Computed values

Crystal  System  Theory  Remark  Initial-state O 1s core-level binding energy shift relative to the O average in the defect-free film [eV]  Initial-state O 1s core-level shift (CLS) from the same atom's binding energy in the pristine structure [eV]
InGaZnO4 in the amorphous phase  O atom (bonded to 1 In, 1 Ga and 1 Zn; 1.76 Å from the defect) at interstitial H (charge +1; as a hydroxyl; nearest metals Ga at 2.5 Å, Zn at 2.5 Å, Zn at 2.5 Å, Zn at 2.6 Å and Ga at 3.0 Å)  DFT (r2SCAN)  not checked against measurements; a learned potential made the glass; without the cell's charged background, about 0.2 eV higher per unit of positive charge; with the core hole its sign may differ  0.28  0.55
amorphous 2:1:1 indium-gallium-zinc oxide  O atom (bonded to 3 In; 3.00 Å from the defect) at an O vacancy (charge +2; the missing O was bonded to 1 In and 2 Ga; nearest metals In at 2.0 Å, Ga at 2.6 Å, Ga at 2.7 Å, Zn at 3.1 Å and Zn at 3.3 Å)  DFT (r2SCAN)  not checked against measurements; a learned potential made the glass; without the cell's charged background, about 0.2 eV higher per unit of positive charge; with the core hole its sign may differ  -0.03  0.30
amorphous In-Zn oxide (In:Zn = 1:1)  O atom (bonded to 3 In and 1 Zn; 3.79 Å from the defect) at an O vacancy (charge 0; the missing O was bonded to 1 In and 3 Zn; nearest metals Zn at 1.4 Å, Zn at 1.8 Å, Zn at 1.9 Å, In at 2.3 Å and Zn at 3.0 Å)  DFT (r2SCAN)  not checked against measurements; a learned potential made the glass; with the core hole its sign may differ  -0.50  -0.04
amorphous 5:1:3 indium-gallium-zinc oxide  O atom (bonded to 4 In; 3.08 Å from the defect) at interstitial H (charge -1; as a hydroxyl; nearest metals In at 2.5 Å, In at 2.6 Å, In at 2.6 Å, In at 2.7 Å and Zn at 3.4 Å)  DFT (r2SCAN)  not checked against measurements; a learned potential made the glass; it may ionize in a larger cell; metals trap two of the electrons, and in HSE06 such forms are almost never as stable as charge +1; includes a lasting rearrangement of the glass; without the cell's charged background, about 0.2 eV higher per unit of positive charge; with the core hole its sign may differ  -0.16  0.32
amorphous 4:2:3 indium-gallium-zinc oxide  O atom (bonded to 2 Ga and 1 Zn; to 2 Ga and 2 Zn without the defect; 3.10 Å from the defect) at an O vacancy (charge 0; the missing O was bonded to 1 In, 1 Ga and 2 Zn; nearest metals Ga at 1.7 Å, Zn at 1.9 Å, Zn at 2.0 Å, In at 2.9 Å and Ga at 3.2 Å)  DFT (r2SCAN)  not checked against measurements; a learned potential made the glass; with the core hole its sign may differ  0.68  -0.11
amorphous oxide of In and Ga in the atomic ratio 1:1  O atom (bonded to 3 In and 1 Ga; 2.99 Å from the defect) at an O vacancy holding two H (charge 0; as two H on metals; the missing O was bonded to 1 In and 2 Ga; nearest metals Ga at 1.9 Å, Ga at 2.0 Å, In at 2.2 Å, In at 3.2 Å and Ga at 3.2 Å)  DFT (r2SCAN)  not checked against measurements; a learned potential made the glass; with the core hole its sign may differ  0.43  -0.14
amorphous In-Ga-Zn oxide (In:Ga:Zn = 3:1:1)  O atom (bonded to 2 In and 1 Ga; 2.69 Å from the defect) at interstitial H (charge +1; as a hydroxyl; nearest metals Zn at 2.4 Å, In at 2.6 Å, Ga at 2.7 Å, In at 3.1 Å and In at 3.1 Å)  DFT (r2SCAN)  not checked against measurements; a learned potential made the glass; without the cell's charged background, about 0.2 eV higher per unit of positive charge; with the core hole its sign may differ  0.38  0.22
amorphous 1:1:4 indium-gallium-zinc oxide  O atom (bonded to 1 Ga and 2 Zn; 2.96 Å from the defect) at an O vacancy holding one H (charge -1; as H on metal; the missing O was bonded to 1 Ga and 2 Zn; nearest metals Zn at 1.6 Å, Zn at 1.7 Å, Zn at 2.1 Å, Zn at 2.2 Å and Zn at 3.3 Å)  DFT (r2SCAN)  not checked against measurements; a learned potential made the glass; it may ionize in a larger cell; metals trap two of the electrons, and in HSE06 such forms are almost never as stable as charge +1; includes a lasting rearrangement of the glass; without the cell's charged background, about 0.2 eV higher per unit of positive charge; with the core hole its sign may differ  -0.44  0.15